First-principles data

O adlayer formed by exposing a monolayer of Ru on Re(0001) to 3 langmuir of O2 at 300 K
functional: kinetic Monte Carlo on the mean of r2SCAN and BEEF-vdW
remark: a saddle wasn't confirmed
oxygen surface coverage: 0.36 ML

oxygen on Rh(111), after 270 L of O2 at 665 K
functional: kinetic Monte Carlo on r2SCAN (VASP)
oxygen surface coverage: 0.53 ML